crystal & space group & system & method & remark & calculated bandgap [eV] \\
\hline
HfSnS2Se2 & P3m1 & -0.75% uniaxial strain along [11-20] & r2SCAN+D3(BJ) & - & 0.9 \\
Ni2PCl & P-4m2 & +1.6% biaxial strain in the (110) plane, other dimensions held & AM05 & - & 0.0 \\
orthorhombic ordered AuCl0.5Br0.5 & #38 & - & AM05 & doubtful: it relaxed to a cell whose proportions differ from the given one's by over 8% & 0.0 \\
orthorhombic ordered Mg0.5Zn0.5S0.25Te0.75 & #25 & using the Mg2Cd2STe3 cell parameters & PBEsol & - & 0.9 \\
tetragonal KLaO6Sn2 & #123 & at a pressure of 5 GPa & HSE06@PBE & - & 3.1 \\
tetragonal Co2Fe2N & #123 & biaxial ε∥ = +0.8%, (001) plane & LDA & - & 0.0 \\
rhombohedral ordered LiTa0.5Nb0.5O3 & #146 & +2.4% (0001) biaxial strain, out-of-plane dimension fixed & PBE0@PBE & - & 6.7 \\
orthorhombic ordered Sn0.5Ge0.5Se & #26 & biaxial ε∥ = -1.5%, (001) plane & LDA & - & 0.3 \\